Computed values

tetragonal SrMgScPt₂ in I4̄m2, tetragonal; hybrid DFT (HSE06); calculated E_gap 0.00 eV
trigonal KMgPCl₆ in P312, trigonal; DFT-PBEsol; calculated E_gap 3.15 eV